Crystal & Space group & System & Method & Remark & Result \\
\hline
rutile SnO$_{2}$ & P4$_{2}$/mnm & native O interstitial, charge 0, atom: O with 1 O at 1.50 Å and 2 Sn at 2.04 to 2.20 Å, part of the defect & PBEsol ΔSCF on r2SCAN geometries & such values missed their lab check & O 1s XPS chemical shift relative to the defect-free host 1.44 eV \\
In-Ga-Zn oxide (amorphous, 1:3:2 metal atomic ratio) & - & O atom (neighbours Ga at 1.85 Å (which has 4 O), Zn at 1.90 Å (4 O), Ga at 2.09 Å (5 O); 3.48 Å from the defect) at an O vacancy (charge +2; the missing O was bonded to 3 Ga; nearest metals Ga at 1.7 Å, Ga at 1.9 Å, Zn at 3.1 Å, Zn at 3.3 Å and Ga at 3.4 Å) & LAK ΔSCF on r2SCAN geometries & not checked against measurements; a learned potential made the glass; includes a lasting rearrangement of the glass; without the cell's charged background, about 0.2 eV higher per unit of positive charge & oxygen 1s core-level binding energy minus its mean value in the film without defects -0.53 eV \\
In-Ga-Zn oxide (amorphous, 3:1:1 metal atomic ratio) & - & O atom (neighbours Zn at 1.95 Å (which has 4 O), Zn at 1.96 Å (4 O), Zn at 1.97 Å (4 O), In at 2.11 Å (6 O); 2.91 Å from the defect) at an O vacancy holding one H (charge +1; as H on metal; the missing O was bonded to 2 In and 2 Zn; nearest metals Zn at 1.8 Å, In at 2.2 Å, Zn at 2.6 Å, In at 3.1 Å and Ga at 3.1 Å) & r2SCAN ΔSCF & not checked against measurements; a learned potential made the glass; without the cell's charged background, about 0.2 eV higher per unit of positive charge & oxygen 1s core-level binding energy minus its mean value in the film without defects 0.18 eV \\
InGaZnO$_{4}$ in a low-density amorphous state at 5.53 g/cm³ & - & O atom (neighbours Ga at 1.82 Å (which has 4 O), Zn at 1.95 Å (4 O), Ga at 1.96 Å (3 O); 3.04 Å from the defect) at an O vacancy (charge 0; the missing O was bonded to 1 In and 2 Ga; nearest metals Ga at 1.5 Å, In at 1.7 Å, Ga at 2.5 Å, Zn at 3.3 Å and In at 3.4 Å) & r2SCAN ΔSCF & not checked against measurements; a learned potential made the glass & oxygen 1s core-level binding energy minus its mean value in the film without defects -0.14 eV \\
amorphous SiO$_{2}$ surface at a coverage of 4.1 OH per nm² & - & O atom (in ClH2OSi; bonded to H and Si; donating an H bond to O) of the adsorbed product of the step O-SiHCl2* + H2O → O-SiHCl(OH)* + HCl (earlier: SiHCl3 binds at O-H and loses Cl as HCl), coverage = 0.69/nm2 & PBEsol ΔSCF on r2SCAN+rVV10 geometries & not checked against measurements; one small patch, and a learned potential made the glass; the surface is metastable, as it has a lower form; the product may have lower forms & O 1s BE shift from O with 2 bonded H neighbors in H$_{2}$O vapor -1.69 eV \\
a-Al$_{2}$O$_{3}$ with F coverage of 7.2 nm⁻² & - & O atom (bonded to H and C; donating an H bond to F) of intact adsorbed acetic acid, coverage = 0.90/nm2 & HSE06 ΔSCF on r2SCAN+rVV10 geometries & not checked against measurements; one small patch, and a learned potential made the glass; the surface is metastable, as it has a lower form & BE(O 1s) − BE(O 1s of O bonded to H and C in gaseous AcOH) 1.06 eV \\
a-InZnO (In:Zn = 1:1) & - & O atom (neighbours Zn at 2.05 Å (which has 5 O), In at 2.11 Å (4 O), In at 2.28 Å (6 O), In at 2.32 Å (4 O); 2.62 Å from the defect) at an O vacancy holding two H (charge 0; as two H on metals; the missing O was bonded to 4 In; nearest metals In at 2.1 Å, In at 2.2 Å, In at 2.2 Å, In at 2.3 Å and Zn at 3.5 Å) & r2SCAN ΔSCF & not checked against measurements; a learned potential made the glass & oxygen 1s core-level binding energy minus its mean value in the film without defects 0.03 eV \\
all-amorphous Al$_{2}$O$_{3}$-on-SiO$_{2}$ stack & - & O atom (bonded to 2 Al at 1.71 to 1.76 Å with an angle of 128°; 3.6 Å from the defect's centre; 3.6 Å into the amorphous Al2O3 from the interface) at an O vacancy (charge -2; 4.4 Å into the amorphous Al2O3 from the interface) in a stack & HSE06 ΔSCF & atoms' shifts narrowly missed their lab check; one small model of the interface; includes a wider rearrangement of the stack & O 1s binding energy shift relative to the average inside the defect-free amorphous Al$_{2}$O$_{3}$ -2.40 eV \\